DFT results

formula, case, functional, remark, result
gas-phase reaction Nb(NtBu)(NEt2)3 + H2O → Nb(NtBu)(NEt2)2(OH) + HNEt2, -, PBE0-D3(BJ), not checked against measurements, ΔH(298 K) of reaction -46.8 kJ/mol; ΔS_rxn at 298 K and 1 bar 42 J/(mol K)
gas-phase reaction MoF6 + SiH(NH2)3 → MoHF5 + SiF(NH2)3, second reactant: a molecular model of a hydride on nitride; surface modeled: silicon nitride, r2SCAN-D4//ωB97X-D3(BJ), not checked against measurements, molar reaction enthalpy ΔrH at T = 298 K -29.1 kJ/mol
gas-phase reaction SnCl3(NHEt) → SnCl3(NH2) + C2H4, -, CCSD(T)//PBE0-D3(BJ), not checked against measurements, ΔH(298 K) of reaction 66.4 kJ/mol
ligand-exchange channel of the gas-phase HfCl4 + SiH3N(CH3)2 reaction leading to Hf(N(CH3)2)Cl3 + SiH3Cl, -, r2SCAN-D4//ωB97X-D3(BJ), not checked against measurements, molar reaction enthalpy ΔrH at T = 298 K 21.8 kJ/mol
gas-phase reaction Ni(acac)2 + H2O → Ni(OH)(acac) + Hacac, acac: acetylacetonato, r2SCAN-D4//PBE0-D3(BJ), not checked against measurements; a ground state's spin is unsure; the program warned about an electronic state, ΔH(298 K) of reaction 123.5 kJ/mol
gas-phase reaction RhCl3 → RhCl2 + Cl, -, ωB97M-V//PBE0-D3(BJ), "not checked against measurements; unsure, as CCSD(T) disagrees; a ground state's spin is unsure", enthalpy change for the reaction at 298 K 190.3 kJ/mol
the gas-phase reaction BH2N(C(CH3)(NCH3))(CH3) → BHN(C(CH3)(NCH3))(CH3) + H, -, ωB97M(2)//PBE0-D3(BJ), not checked against measurements, enthalpy change for the reaction at 298 K 360.8 kJ/mol
abstraction reaction SiH(CH3)3 + O → SiH(CH2)(CH3)2 + OH in the gas phase, -, ωB97M-V//ωB97X-D3(BJ), -, molar reaction enthalpy ΔrH at T = 298 K -5.7 kJ/mol; Gibbs free energy of the products relative to the reactants at 100 °C and 1 bar -20.8 kJ/mol; Gibbs free energy of the products relative to the reactants at 200 °C and 1 bar -24.8 kJ/mol; Gibbs free energy of the products relative to the reactants at 300 °C and 1 bar -28.9 kJ/mol; Gibbs free energy of the products relative to the reactants at 400 °C and 1 bar -33.0 kJ/mol
gas-phase reaction Si(OCH3)3(CH2CH2CH3) + SiH3NHSiH3 → Si(OCH3)2(N(SiH3)2)(CH2CH2CH3) + CH3OH, second reactant: a molecular model of an imide bridge; surface modeled: silicon nitride, r2SCAN-D4//ωB97X-D3(BJ), not checked against measurements, molar reaction enthalpy ΔrH at T = 298 K 24.7 kJ/mol
gas-phase oxygen atom transfer reaction MoCl4 + N2O → MoOCl4 + N2, -, CCSD(T)//ωB97X-D3(BJ), the same calculation in ωB97M-V missed its lab check on transition metals' reaction enthalpies, molar reaction enthalpy ΔrH at T = 298 K -304.6 kJ/mol
gas-phase protolysis Pt(MeCp)(CH3)3 + N2H4 → Pt(NH2NH)(CH3)3 + MeCpH, MeCpH: 1-methylcyclopentadiene, ωB97M-V//ωB97X-D3(BJ), this method missed its lab check on transition metals' reaction enthalpies, molar reaction enthalpy ΔrH at T = 298 K 142.2 kJ/mol; Gibbs free energy of the products relative to the reactants at 100 °C and 1 bar 136.0 kJ/mol; Gibbs free energy of the products relative to the reactants at 200 °C and 1 bar 133.7 kJ/mol; Gibbs free energy of the products relative to the reactants at 300 °C and 1 bar 131.2 kJ/mol; Gibbs free energy of the products relative to the reactants at 400 °C and 1 bar 128.6 kJ/mol
the gas-phase ligand exchange WF6 + SiH(CH3)3 → WHF5 + SiF(CH3)3, -, PBE0-D3(BJ)//ωB97X-D3(BJ), not checked against measurements, molar reaction enthalpy ΔrH at T = 298 K 20.8 kJ/mol
gas-phase reaction Al(CH3CH(CH3)O)I2 → Al(CH3CHO)I2 + CH3, -, ωB97M(2)//PBE0-D3(BJ), not checked against measurements, enthalpy change for the reaction at 298 K 374.3 kJ/mol
vapor-phase SiCl2 insertion into a bond of SiCl(CH3)3 producing CH3Si(CH3)2SiCl3, -, ωB97M-V//ωB97X-D3(BJ), -, molar reaction enthalpy ΔrH at T = 298 K -119.7 kJ/mol; Gibbs free energy of the products relative to the reactants at 100 °C and 1 bar -55.0 kJ/mol; Gibbs free energy of the products relative to the reactants at 200 °C and 1 bar -36.6 kJ/mol; Gibbs free energy of the products relative to the reactants at 300 °C and 1 bar -18.3 kJ/mol; Gibbs free energy of the products relative to the reactants at 400 °C and 1 bar 0.1 kJ/mol
the gas-phase reaction MoI4 + SiH4 → MoHI3 + SiH3I, -, ωB97M-V//PBE0-D3(BJ), not checked against measurements, "ΔH(298 K) of reaction 46.7 kJ/mol; ΔrG (298 K, 1 bar) 34 kJ/mol; ΔrG (500 K, 1 bar) 24 kJ/mol; ΔrG (700 K, 1 bar) 13 kJ/mol"
the gas-phase reaction OsCp2 + HF → OsCpF + CpH, -, ωB97M-V//PBE0-D3(BJ), not checked against measurements, "ΔH(298 K) of reaction 253.3 kJ/mol; ΔrG (298 K, 1 bar) 235 kJ/mol; ΔrG (500 K, 1 bar) 223 kJ/mol; ΔrG (700 K, 1 bar) 211 kJ/mol"